With binary-encounter-Bethe (BEB) theory on Hartree-Fock orbitals with an ωB97M-V threshold, we obtain for gaseous Zn(NEt2) (name: (diethylamido)zinc) (remark: not checked against measurements) an electron-impact total ionization cross section (TICS) at 50 eV of 15.0 Å², an electron-impact total ionization cross section (TICS) at 70 eV of 16.0 Å², an electron-impact total ionization cross section (TICS) at 100 eV of 15.6 Å², an electron-impact total ionization cross section (TICS) at 200 eV of 12.7 Å², an electron-impact total ionization cross section (TICS) at 500 eV of 7.73 Å² and an electron-impact total ionization cross section (TICS) at 1000 eV of 4.81 Å².

Calculations on Sb_Cd in cadmoselite (cadmium selenide) with r²SCAN+rVV10 with HSE06 band edges (remark: a further charge may be stable) yield a lowest stable charge state of 0.00 e.

With PBE0-D3(BJ), we obtain for the gas-phase reaction SnMe(NH2)3 → Sn(NH2)3 + Me a bond dissociation energy at 298 K (as an enthalpy) of 260.6 kJ/mol and an entropy of reaction, ΔS_rxn (T = 298 K, P = 1 bar) of 148 J/(mol K).

With optB88-vdW//rev-vdW-DF2, we obtain for the reaction Ti(cyclo[CCHCHCHCH])(CH3)2(Cp)* → Ti(CH3)2(Cp)* + cyclo[CCHCHCHCH]* on Al-terminated Al3Ti(110) (remark: the same calculation in rev-vdW-DF2 missed its lab check; the barrier may be too low, as DFT didn't follow the whole path) an activation barrier relative to the adsorbed reactant of 0.95 eV.

With HISS, we obtain for N-decorated O vacancy near the interface of amorphous Al2O3 on amorphous In3GaZn2O8 (6.7 Å into the a-In3GaZn2O8 from interface 2) (remark: one site in one model; the defect moves or rebonds away from this site; a lower structure may be missing; includes a wider rearrangement of the stack; an unsure charge correction; not checked against measurements) a N binding energy with EF at the valence band edge of a-In3GaZn2O8 (free-atom reference, positive = bound) of 5.18 eV and a nitrogen binding energy (positive when bound, relative to the free atom) for a midgap Fermi level in amorphous In3GaZn2O8 of 2.00 eV.

With CCSD(T)//ωB97X-D3(BJ), we obtain for the polar dissociation of an isolated Si(SiCl3)Cl2 molecule to Si(SiCl3)Cl⁺ and Cl⁻ by electron impact (remark: not checked against measurements) an Eth (thermochemical, 0 K) of 8.40 eV.

Calculations on Al(CH3O)(CH3)2* dissociation to Al(CH3)2* + CH3O* on Al3Ta(110)-Al with RPBE//rev-vdW-DF2 (remark: this method puts whole depositions too far uphill) yield a surface reaction energy ΔE, each adsorbate in its own cell of 0.50 eV.

Calculations on Rh/Rh(111), single adatom at an A-type step with alternating Rh and Al edge atoms with PBEsol (remark: the same calculation in r2SCAN+rVV10 missed its lab check on barriers; the added element's arrangement is assumed) yield an Ea for hopping on the upper terrace of 0.151 eV, a migration barrier along the step bottom, by hopping of 0.852 eV, a downhill hopping barrier across the step, from the upper edge of 0.927 eV, a step-edge (Ehrlich–Schwoebel) barrier for interlayer hopping, descent saddle minus terrace saddle of 0.437 eV, an activation energy for step descent via the exchange mechanism, starting at the upper edge of 0.286 eV and an Ehrlich-Schwoebel (ES) barrier, exchange mechanism, as descent saddle minus terrace saddle of -0.204 eV.

With r²SCAN+rVV10//rev-vdW-DF2, we obtain for SiBr3Cl(ads) → SiBr2Cl(ads) + Br(ads) on Si-terminated tetragonal MoSi2(112) (remark: not checked against measurements) a surface reaction energy ΔE, each adsorbate in its own cell of -1.67 eV.

With r2SCAN, we obtain for an O atom (bonded to 1 In, 2 Ga and 1 Zn; 3.84 Å from the defect) at an O vacancy (charge +2; the missing O was bonded to 1 In, 1 Ga and 1 Zn; nearest metals In at 2.1 Å, Ga at 2.3 Å, Zn at 2.4 Å, In at 3.0 Å and In at 3.4 Å) in amorphous InGaZnO4 (remark: such values missed their lab check; a learned potential made the glass) a ¹⁷O quadrupolar coupling constant C_Q of -2.51 MHz and a ηQ of 0.46.

With r²SCAN+rVV10, we obtain for the reaction OctSH → C8H17S* + H* (by S-H scission, with the H going to the surface's N; OctSH = 1-octanethiol) on clean (100) surface of TiN (in-plane cell area 1.78 nm²) (remark: not checked against measurements) a reaction energy to the adsorbed products, relative to the separated reactants of -1.60 eV.

Calculations on the gas-phase dissociation GaMe(OtBu) → Ga(OtBu) + CH3 with ωB97M-V//ωB97X-D3(BJ) (remark: not checked against measurements) yield a bond dissociation energy D_0 of 0.86 eV.